Task: estimate the DFT-HSE06 result for BaFeBr4 (P-421c).
Answer: HSE06 band gap 3.64 eV

Task: estimate the DFT-HSE06 result for barium digermanide (BaGe2) (Imma).
Answer: HSE06 band gap 0.00 eV
In the lab, BaGe2 (orthorhombic, Pnma) shows a band gap of 1.0 eV.

Task: estimate the DFT-HSE06 result for CuFeCl6 (R3).
Answer: HSE06 band gap 1.79 eV

Task: estimate the DFT-HSE06 result for Ag2NiF6 (C2/m).
Answer: HSE06 band gap 1.35 eV